formula & space group & system & method & remark & result & measured \\
\hline
KGaS2 & I-42d & - & SCAN & - & m$_{h}$* (harmonic average over directions) 0.800 m_0 & - \\
ordered GeS$_{0.2}$Se$_{0.6}$Te$_{0.2}$ & R3m & - & SevenNet-l3i5 (machine-learned potential) & doubtful: it relaxed to a cell whose proportions differ from the given one's by over 8% & average volume per atom 24.5 Å^3/atom & - \\
B2 CoFe & Pm-3m & +4.5% biaxial strain in the (110) plane & DFT (r2SCAN) & - & DOS near E$_{F}$ (about ±0.2 eV) 0.302 states/eV per atom; avg. Fermi velocity v$_{F}$ 6.965 10⁵ m/s; spin polarisation in the vicinity of the Fermi level -14.10 %; maximum local spin moment 3.149 Bohr magnetons; atomic orbital magnetic moment (most magnetic element) 0.046 Bohr magnetons; strain energy 52.98 meV atom⁻¹ & unstrained CoFe (ordered CsCl type, Pm-3m): ordered moment 3.05 μB (for Fe, approximate) \\
Ni$_{2}$CuSn & Fm$\bar{3}$m & strained +3% in shear between [110] and [001] & v2-sregTM & - & DOS near E$_{F}$ (about ±0.2 eV) 0.537 states/eV per atom; avg. Fermi velocity v$_{F}$ 6.221 10⁵ m/s & - \\
SnTe & Pm-3m & - & DFT-PBEsol & - & DOS near E$_{F}$ (about ±0.2 eV) 0.692 states/eV per atom; avg. Fermi velocity v$_{F}$ 8.121 10⁵ m/s & - \\
Hf2ZrSe4Te2 & Cm & at 2 GPa & rev-vdW-DF2 & - & average volume per atom 25.2 Å^3/atom & - \\
Hg$_{2}$ZnSb$_{2}$ & P3m1 & - & optB88-vdW & - & average volume per atom 26.0 Å^3/atom & - \\
AgZnGaS$_{3}$ & Cm & ε$_{biax}$ = +2% in the (001) plane & hybrid DFT (HSE06) & - & unit-cell parameter a 13.25 Å; b-axis length 3.898 Å; lattice parameter c 5.576 Å; density 4.356 g/cm³; average nearest-neighbor distance 2.335 Å; smallest first-neighbour distance of zinc 2.318 Å & - \\
AuNi5 & C2/m & at 16 GPa & hybrid DFT (HSE06) & - & calculated band-gap energy 0.00 eV & - \\
Pd$_{6}$NiAg & P4/mmm & uniaxial ε_[001] = +1%, ε$_{⊥}$ = 0 & WC & - & DOS near E$_{F}$ (about ±0.2 eV) 1.531 states/eV per atom; spin polarisation in the vicinity of the Fermi level -40.19 %; maximum local spin moment 0.797 Bohr magnetons & - \\
InAlAs2 & P3m1 & - & DFT (r2SCAN) & without LO-TO splitting & highest Γ-point phonon frequency 351 1/cm & - \\
Sc5InN6 & P4/mmm & - & PBEsol0 & - & calculated band-gap energy 1.79 eV & - \\
Ca$_{2}$NiN$_{2}$ & C2/m & uniaxial strain ε = -0.5% along [010] & vdW-DF3-opt1 & - & DOS near E$_{F}$ (about ±0.2 eV) 0.369 states/eV per atom & - \\
C$_{6}$H$_{10}$O$_{6}$ & C2 & at p = 4 GPa & rev-vdW-DF2 & - & calculated band-gap energy 4.02 eV & - \\
α-Ti & P63/mmc & +6.75% shear strain between [0001] and [11-20] & rSCAN & - & calculated band-gap energy 0.00 eV & unstrained Ti (P63/mmc): band gap 0 eV (a metal, no gap) \\
ordered Cd$_{0.5}$Hg$_{0.5}$Se$_{0.25}$Te$_{0.75}$ & Fmm2 & - & DFT-PBEsol & - & formation energy -0.28 eV per atom & - \\